DFT results

amorphous Al$_{0.7}$P$_{0.3}$O$_{1.8}$ on top of InAs by DFT (r2SCAN) (remark: a learned potential made the glass; this method failed its lab check) -> insulator density 2.417 g/cc, gate dielectric optical permittivity ε$_{opt}$ 2.249
Sn-for-Ga substitution at the Au/GaAs interface, Au(001) on GaAs(001), impurity sheet density 1.56×10¹⁴ cm⁻² by hybrid DFT (HSE06) (remark: a lone dopant may differ; an idealized interface; the same calculation in r2SCAN failed its lab check on Si and Ge) -> electron injection barrier at the contact 0.68 eV, SBH for holes 0.67 eV
V$_{5}$Si$_{3}$/GaSb(001) metal-semiconductor junction by r2SCAN with HSE06 band edges (remark: this method failed its lab check) -> electron Schottky barrier 0.48 eV, hole Schottky barrier 0.06 eV
a-SiO$_{2}$/largely crystalline HfO$_{2}$ with a layer of (Dy,Zr)O$_{x}$, Dy:Zr = 50:50, at 10.9×10¹⁴ cations/cm² by DFT (r2SCAN) (remark: a learned potential made the glass; this method failed its lab check) -> change in threshold voltage -0.297 V, thickness increment Δt 3.846 Å, energy difference ΔE per cation relative to the parent oxide crystal 0.115 eV
film of MgCu2-type HfMo$_{2}$(111) on low-BaSi$_{2}$O$_{5}$(100) by r2SCAN+rVV10 -> shortest interatomic distance across the interface 2.16 Å, interface dipole potential step ΔV 2.42 eV
rhombohedral Bi$_{3}$Se$_{4}$(0001) on top of hexagonal BN(0001) by r2SCAN+rVV10 with HSE06 band edges (remark: this method failed a lab check: a barrier's change between two metals on one substrate) -> electron Schottky barrier 3.49 eV, hole Schottky barrier 2.03 eV
bilayer with MoSTe on top of WSi$_{2}$N$_{4}$ by r2SCAN+rVV10 with HSE06 band edges -> CBO (MoSTe − WSi$_{2}$N$_{4}$) -0.249 eV
ZrZn/CdS(0001) metal-semiconductor junction by DFT (r2SCAN) -> energy per unit interface area -0.84 J/m^2
TiGa3 on In2AsP(110) by DFT (r2SCAN) -> energy per unit interface area 1.05 J/m^2
KTaO$_{3}$–YScO$_{3}$ heterointerface (substrate: LaGaO$_{3}$(001)) by a dielectric-dependent hybrid + spin-orbit coupling -> VBO (KTaO$_{3}$ − YScO$_{3}$) -0.126 eV, calculated bandgap of KTaO$_{3}$ 3.861 eV, calculated bandgap of YScO$_{3}$ 6.859 eV
Ti2N on SiGe(001) by DFT (r2SCAN) -> energy per unit interface area 1.15 J/m^2
TiOs/β-Ga$_{2}$O$_{3}$(100) metal-semiconductor junction by DFT (r2SCAN) -> energy per unit interface area -1.42 J/m^2